Formula & Symmetry & System & measured & Method & Remark & Result \\
\hline
tetragonal Si$_{3}$W & I4/mmm, tetragonal & - & - & r2SCAN & - & crystal density 7.71 g/cm³; E$_{compound}$ − E$_{competing}$ phases 128 meV/atom; cohesive energy 5.60 eV/atom; density of states at the Fermi level 0.18 per eV per atom \\
cubic Be$_{4}$CoNi$_{3}$ & Im-3m, cubic & double counting: fixed, bands: r2scan, kelvin: 600 & - & r²SCAN+DMFT at 600 K with a fixed double counting, paramagnetic & - & E$_{g}$ (DMFT, paramagnetic) 0.0 eV; mass renormalisation factor within DMFT 1.19; Sommerfeld coefficient γ per formula unit from DMFT 3.1 mJ/(mol K²); largest long-lived local moment of the paramagnet along a single axis from dynamical mean-field theory 0.00 Bohr magnetons; max. local √⟨m_z²⟩ (DMFT) 1.23 Bohr magnetons \\
Sr2RuIO6 & Pmn21 & - & - & r2SCAN & - & formation energy -1.86 eV/atom \\
tetragonal C$_{2}$Ca & P4$_{2}$/mnm, tetragonal & - & - & HSE06 & - & calculated minimum direct energy gap 3.57 eV \\
hexagonal MoN$_{2}$Ti & P6$_{3}$/mmc, hexagonal & - & - & r2SCAN & - & B$_{0}$ 328 GPa \\
rhombohedral AlAsCd$_{2}$S$_{2}$ & R3m, rhombohedral & - & - & r²SCAN+rVV10 & - & formation energy -0.74 eV/atom \\
trigonal AgO$_{6}$ScTe$_{2}$ & P-3m1, trigonal & (10-11) surface & - & r2SCAN & - & surface energy per unit area 0.45 J m⁻² \\
Ge2MoS7 & C2/m & - & - & r²SCAN+rVV10 & - & formation energy -0.34 eV/atom \\
monoclinic Au$_{4}$MoO$_{4}$ & P2$_{1}$/c, monoclinic & - & - & r2SCAN & - & crystal density 11.95 g/cm³; E$_{compound}$ − E$_{competing}$ phases 64 meV/atom; cohesive energy 4.29 eV/atom; density of states at the Fermi level 0.22 per eV per atom \\
rhombohedral AsCrFMn & R-3m, rhombohedral & - & - & r²SCAN+rVV10 & - & formation energy -1.09 eV/atom \\
Fe2AlSe4 & P-3m1 & - & - & r2SCAN & - & crystal density 4.68 g/cm³; E$_{compound}$ − E$_{competing}$ phases 75 meV/atom; cohesive energy 3.85 eV/atom; density of states at the Fermi level 0.21 per eV per atom \\
rhombohedral GeMoO$_{4}$ & R-3m, rhombohedral & - & - & r2SCAN & - & magnetization M 0.00 μ_B/atom \\
V2AuGe & I-4m2 & - & - & r2SCAN & - & formation energy -0.07 eV/atom \\
Ba2ZnTeO6 & Fm-3m & (111) surface & - & r²SCAN+rVV10 & may be polar & surface energy per unit area 1.71 J m⁻² \\
TiO2-II & Pbcn & - & density = 4.37 g/cm³ (srilankite); TiO2 (phase not stated): cohesive energy = 1913 kJ/mol (atomisation enthalpy at 298 K) & r2SCAN & - & crystal density 4.33 g/cm³; E$_{compound}$ − E$_{competing}$ phases 8 meV/atom; cohesive energy 6.76 eV/atom \\
Hf2TiNi9 & R-3m & double counting: fixed, bands: pbesol, kelvin: 600 & - & PBEsol+DMFT at 600 K with a fixed double counting, paramagnetic & - & E$_{g}$ (DMFT, paramagnetic) 0.0 eV; mass renormalisation factor within DMFT 1.25; Sommerfeld coefficient γ per formula unit from DMFT 12.3 mJ/(mol K²); largest long-lived local moment of the paramagnet along a single axis from dynamical mean-field theory 0.05 Bohr magnetons; max. local √⟨m_z²⟩ (DMFT) 1.61 Bohr magnetons \\
YZn4Ge2 & R-3m & - & - & r2SCAN & - & crystal density 6.70 g/cm³; E$_{compound}$ − E$_{competing}$ phases 179 meV/atom; cohesive energy 2.72 eV/atom; density of states at the Fermi level 0.27 per eV per atom \\
Mo3TcC2 & P21 & - & - & r2SCAN & - & volume 12.2 Å³/atom \\
orthorhombic niobium molybdenum manganese phosphide NbMoMn$_{3}$P$_{5}$ & Pnma & - & - & r²SCAN+rVV10 & - & crystal density 5.84 g/cm³; E$_{compound}$ − E$_{competing}$ phases 13 meV/atom; cohesive energy 4.80 eV/atom; density of states at the Fermi level 0.39 per eV per atom \\
LiAgFeNbO5 & Pca21 & - & - & r2SCAN & - & B$_{0}$ 110 GPa \\
YScTe3 & Fdd2 & - & - & r²SCAN+rVV10 & - & magnetization M 0.00 μ_B/atom \\
monoclinic BiGaPtSe$_{4}$ & C2/m, monoclinic & NM calculation & - & r²SCAN+rVV10 & - & volume 24.5 Å³/atom \\
tetragonal CoIr & I4$_{1}$/amd, tetragonal & - & - & r2SCAN & - & spin-spiral stabilization energy relative to the most stable collinear configuration 5.5 meV per magnetic atom; turn angle per unit length of the magnetic spiral 369 ° per nm; pitch length of the magnetic spiral 10 Å; departure from collinearity between the closest mutually rotated neighbouring moments in the spiral 68 ° \\
tetragonal InNb$_{2}$SnV$_{4}$ & P4/mmm, tetragonal & (103) surface & - & PBEsol & - & surface energy per unit area 2.16 J m⁻² \\